First-principles data

* beta-mercury sulfide, same cell size and shape as CdS: PBEsol Hill shear modulus 14.69 GPa, Hill Young's modulus E$_H$ 41.21 GPa, elastic stiffness constant C$_{11}$ 80.33 GPa, elastic stiffness constant C$_{12}$ 65.65 GPa, elastic stiffness constant C$_{44}$ 23.30 GPa, Poisson's ratio (Hill) 0.403 [observed: unstrained HgS (cubic, F-43m): C11 = 81.3 GPa, C44 = 26.4 GPa; unstrained HgS (β, F-43m): C12 = 62.2 GPa (300 K)]
* CuInF$_4$ (space group C2/m), biaxial ε$_∥$ = -0.8%, (001) plane: PBEsol (remark: doubtful) lowest ω$_{opt}$(Γ) (< 0 if imaginary) 20.48 1/cm
* AsGa$_2$AlN$_4$ (space group P-42m): LDA electronic density of states near the Fermi level (within about 0.2 eV) 0.156 states/eV per atom
* Zn$_6$SSe$_3$Te$_2$ (space group P3m1), at 4.5 GPa: HSE06@PBE computed E$_g$^dir 1.307 eV
* HfRhGe (space group P-62m): PBE V/N 17 Å³/atom
* CoNiGeSi (space group P2$_1$), biaxial ε$_∥$ = -1.5%, (100) plane: PET-OMat-S (machine-learned potential) total energy per atom referenced to zero strain 3.963 meV/atom, average in-plane normal stress (+ tensile, − compressive) -3.594 GPa
* ReMoS$_2$Se$_2$, atomically thin sheet: PBE electronic density of states near the Fermi level (within about 0.2 eV) 0.513 states/eV per atom
* HfZrN2 (space group P-6m2), -1% biaxial strain in the (0001) plane: PBEsol (remark: doubtful) Fermi velocity averaged over the Fermi surface 4.859 10⁵ m/s
* SbGaN$_2$ (space group R3m): HSE06@PBE computed E$_g$^dir 1.089 eV
* ordered InP$_{0.125}$As$_{0.875}$ (space group I-42m), biaxial ε$_∥$ = +0.75%, (110) plane: GFN1-xTB (tight binding) total energy per atom referenced to zero strain 0.684 meV/atom, average in-plane normal stress (+ tensile, − compressive) 0.544 GPa
* Cs$_2$N$_2$O$_3$S$_3$ (space group Pm): revPBE V/N 27 Å³/atom
* germanium-II: vdW-DF electronic density of states near the Fermi level (within about 0.2 eV) 0.474 states/eV per atom, Fermi velocity averaged over the Fermi surface 11.86 10⁵ m/s
* PtCu (space group R-3m), same cell size and shape as PtAg: PBE Fermi velocity averaged over the Fermi surface 7.310 10⁵ m/s
* ordered CdS$_{0.8}$Se$_{0.2}$ (space group R3m), biaxial ε$_∥$ = +1.6%, (10-10) plane: SevenNet-l3i5 (machine-learned potential) total energy per atom referenced to zero strain 3.026 meV/atom, average in-plane normal stress (+ tensile, − compressive) 1.128 GPa
* Hg2SSe (space group P4/mmm): vdW-DF2 electronic density of states near the Fermi level (within about 0.2 eV) 0.398 states/eV per atom, Fermi velocity averaged over the Fermi surface 5.197 10⁵ m/s
* HfVAlC (space group P-3m1), P-3m1 order with 0% unlike pairs: PBE V/N 15 Å³/atom
* AlScO$_3$ (space group C2/m): MACE-MPA-0 (machine-learned potential) ΔE$_f$ -3.4 eV atom⁻¹
* BiGaSb2Te6 (space group R3m): r²SCAN+D3(BJ) V/N 32 Å³/atom
* Si$_5$C$_3$ (space group P-43m), biaxial ε$_∥$ = -1.5%, (001) plane: non-SCC DFTB (tight binding) total energy per atom referenced to zero strain 3.652 meV/atom, average in-plane normal stress (+ tensile, − compressive) -2.589 GPa
* Y$_3$AlO$_6$ (space group R3): PBE V/N 13 Å³/atom
* Ga$_3$AlP$_3$As (space group Amm2), +1.2% strain applied along the [100] axis: PBE a 3.982 Å, lattice constant b 7.868 Å, unit-cell parameter c 11.06 Å, theoretical density 3.869 g/cm^3, mean distance to the closest neighbouring atom 2.395 Å, shortest P–X distance (X in the first shell) 2.375 Å
* MgZn$_2$ (space group C2/c): r2SCAN (remark: doubtful) energy relative to the P63/mmc phase 121.2 meV/atom
* Ge2SSe3 (space group C2), +1.6% uniaxial strain along [001], other dimensions held: r2SCAN static ε$_r$ 9
* ordered Sb$_2$Se$_{0.5}$Te$_{2.5}$, atomically thin sheet, biaxial strain ε$_∥$ = +2%: PBE0@PBE computed VBM–CBM gap 1.3 eV